Within PBEsol, the band of the symmetric N-C stretch of CH3 bonded to N (mixed with the rock of CH3 bonded to N; one mode per cell) at the reacting site after the step O-H* + SiMe2(NMe2)2 → O-SiMe2(NMe2)* + HNMe2 on hydroxylated (-111) surface of monoclinic HfO2 with 2.3 terminal OH/nm² and 2.3 bridging OH/nm² (A_cell = 1.3 nm²) (remark: such values missed their lab check in r2SCAN+rVV10; the product may have lower forms) is found to have a harmonic wavenumber of 908 cm-1.

Within r²SCAN, interstitial C next to interstitial H in diamond cubic Si (Fd-3m) (charge 0, C1 symmetry, local vibrational mode: the 7th highest of 7, mostly of atoms other than the defect's H and C) is found to have a harmonic wavenumber of 534 cm-1 and a harmonic wavenumber (¹³C in place of ¹²C at the defect's C) of 533 cm-1.

Within RPBE at r2SCAN's lattice, a complex of sulfur substituting for oxygen and carbon substituting for oxygen in alpha-quartz silica (P3_221, no. 154) (charge +1, C1 symmetry, local vibrational mode: the only one, in a phonon gap) (remark: its lab check passed, but had no case like this) is found to have a harmonic wavenumber of 954 cm-1.

The band of the torsion of OH2 bonded to Zr (3 modes per cell) on hydroxylated (-111) surface of monoclinic ZrO2 with 2.3 terminal OH/nm², 2.3 bridging OH/nm² and 2.3 H2O/nm² (A_cell = 1.3 nm²) was studied in r2SCAN+rVV10 (remark: such values missed their lab check in r2SCAN+rVV10), where its harmonic wavenumber (intensity-weighted mean) equals 518 cm-1 and its harmonic wavenumber with D in place of H equals 376 cm-1.

The band of the skeletal bend at CH bonded to two C and Hf (mixed with the skeletal bend at Hf bonded to six C and four O; bend of CH bonded to two C and Hf; the higher in wavenumber of 2 such; one mode per cell) at the reacting site after the step O-H* + Hf(MeCp)2Me(OMe) → O-Hf(MeCp)2(OMe)* + CH4 on hydroxylated (0001) surface of α-Al2O3 at a bridging OH coverage of 15.3 nm⁻² (A_cell = 1.4 nm²) was studied in rev-vdW-DF2 (remark: such values missed their lab check in r2SCAN+rVV10; the product may have lower forms), where its harmonic wavenumber equals 845 cm-1.

Within RPBE, a complex of oxygen at an interstitial site and a substitutional sulfur dopant in diamond-cubic germanium (Fd-3m, no. 227) (at the measured lattice, charge 0, C1 symmetry, local vibrational mode: the 2nd highest of 4) is found to have a harmonic wavenumber (64-site cell, one k-point) of 439 cm-1.

A complex of carbon substituting for silicon and carbon substituting for silicon in beta-silicon nitride (charge -4, C1 but nearly Cs symmetry, local vibrational mode: the 3rd highest of 5 found about its light atoms) was studied in r²SCAN (remark: the structure may be metastable in r2SCAN; further local modes may be missing; may lie within the host's longitudinal optical band), where its harmonic wavenumber equals 1178 cm-1 and its harmonic wavenumber (¹³C in place of ¹²C at both of the defect's C) equals 1153 cm-1.

Within RPBE at r2SCAN's lattice, a complex of an oxygen self-interstitial and hydrogen at an interstitial site in monoclinic HZO (Pc, no. 7) (polar orthorhombic phase, Hf and Zr in alternate (001) planes, charge -3, C1 symmetry, local vibrational mode: the 2nd highest of 4) is found to have a harmonic wavenumber (96-site cell, one k-point) of 1229 cm-1.

The band of the symmetric Si-H stretch of SiH2 bonded to two Si (one mode per cell) at the reacting site after the step Si2H6(g) → Si2H5* + H* (at the two atoms of one dimer (bare Si and bare Si)) on clean Si0.25Ge0.75(001)-2×1 (A_cell = 2.5 nm²) was studied in r2SCAN+rVV10 (remark: the product may have lower forms), where its harmonic wavenumber equals 2175 cm-1, its anharmonic wavenumber (Morse estimate) equals 2098 cm-1 and its harmonic wavenumber with D in place of H equals 1556 cm-1.

Within r2SCAN+rVV10, the band of the rock of CH3 bonded to N (the 2nd highest in wavenumber of 3 such; one mode per cell) at the reacting site before the step NMe2* + H* → HNMe2 (earlier: HNMe2 dissociates at a bond to H) on clean Ru(0001) (A_cell = 1.0 nm²) (remark: such values missed their lab check in r2SCAN+rVV10) is found to have a harmonic wavenumber of 1114 cm-1 and a harmonic wavenumber with D in place of H of 914 cm-1.

Within ωB97X-D3(BJ), gaseous RuOCl2⁺ (doublet, cation of: dichlorooxoruthenium) is found to have a harmonic wavenumber (mode 1 of 6 in ascending order) of 100 cm-1, a harmonic wavenumber (mode 2 of 6 in ascending order) of 123 cm-1, a harmonic wavenumber (mode 3 of 6 in ascending order) of 221 cm-1, a harmonic wavenumber (mode 4 of 6 in ascending order) of 476 cm-1, a harmonic wavenumber (mode 5 of 6 in ascending order) of 519 cm-1 and a harmonic wavenumber (mode 6 of 6 in ascending order) of 1163 cm-1.

The band of the Si-H stretch of SiH bonded to three C (one mode per cell) at the reacting site before the step Cl* + H* → HCl(g) (at two neighbouring top atoms (Si-Cl and Si-H)) on otherwise H-covered 4H-SiC(0001) (1.0 nm² cell) was studied in r2SCAN+rVV10, where its harmonic wavenumber equals 2193 cm-1, its anharmonic wavenumber (Morse estimate) equals 2116 cm-1 and its harmonic wavenumber with D in place of H equals 1577 cm-1.

Within r²SCAN, fluorine at an interstitial site in monoclinic IGZO (P2/m, no. 10) (Ga and Zn ordered in rows, charge -1, Cs symmetry, local vibrational mode: the 3rd highest of 3, mostly of atoms other than the defect's F) (remark: its lab check passed, but had no case like this; may lie within the host's longitudinal optical band) is found to have a harmonic wavenumber of 727 cm-1.

Within ωB97X-D3(BJ), gaseous Mg(SH)⁻ (singlet, anion of: (sulfanyl)magnesium) is found to have a harmonic wavenumber (mode 1 of 3 in ascending order) of 301 cm-1, a harmonic wavenumber (mode 2 of 3 in ascending order) of 386 cm-1 and a harmonic wavenumber (mode 3 of 3 in ascending order) of 2717 cm-1.